DFT results

According to PBEsol, HfCa4Ge3O12 (P-1, #2) has a lattice parameter a of 5.338 Å, a cell length b of 5.413 Å, a unit cell dimension c of 7.597 Å, a mass density of 5.664 g/cm³ and an average nearest-neighbor distance of 1.987 Å.
At the HSE06 level, wurtzite SiGe (P63mc) (at 4 GPa) shows a lattice parameter a of 3.854 Å, a unit cell dimension c of 6.367 Å, a mass density of 4.084 g/cm³, an average nearest-neighbor distance of 2.365 Å, a smallest first-neighbour distance of germanium of 2.365 Å and a longest Ge bond length in the first coordination shell of 2.381 Å.
According to r2SCAN, Al3FeTiZr (R3m, #160) (remark: doubtful) has a lattice parameter a of 5.189 Å, a unit cell dimension c of 12.40 Å, a mass density of 4.751 g/cm³ and an average nearest-neighbor distance of 2.692 Å.
At the r2SCAN level, HfZnN2 (P3m1, #156) shows a lattice parameter a of 3.239 Å, a unit cell dimension c of 5.280 Å, a mass density of 9.410 g/cm³, an average nearest-neighbor distance of 2.029 Å, a smallest first-neighbour distance of zinc of 1.934 Å and a longest Zn bond length in the first coordination shell of 2.137 Å.
At the r2SCAN level, IrCaAs (P-6m2, #187) shows a lattice parameter a of 4.125 Å, a unit cell dimension c of 4.314 Å, a mass density of 8.026 g/cm³ and an average nearest-neighbor distance of 2.659 Å.
At the r2SCAN level, BeAl2Te3Se (P1) shows a lattice parameter a of 5.763 Å, a cell length b of 5.777 Å, a unit cell dimension c of 7.041 Å, a mass density of 4.527 g/cm³, an average nearest-neighbor distance of 2.411 Å and a smallest first-neighbour distance of tellurium of 2.473 Å.
At the r2SCAN level, ZnBeTe2 (R3m, #160) (ε_biax = +1.5% in the (0001) plane) shows a lattice parameter a of 4.228 Å, a unit cell dimension c of 20.31 Å, a mass density of 5.221 g/cm³, an average nearest-neighbor distance of 2.515 Å, a smallest first-neighbour distance of tellurium of 2.444 Å and a longest Te bond length in the first coordination shell of 2.637 Å.
At the r2SCAN level, Ga2Ir2YMg (P-3m1, #164) (ε_biax = +2% in the (0001) plane) shows a lattice parameter a of 4.402 Å, a unit cell dimension c of 6.410 Å, a mass density of 9.832 g/cm³, an average nearest-neighbor distance of 2.688 Å, a smallest first-neighbour distance of iridium of 2.549 Å and a longest Ir bond length in the first coordination shell of 2.807 Å.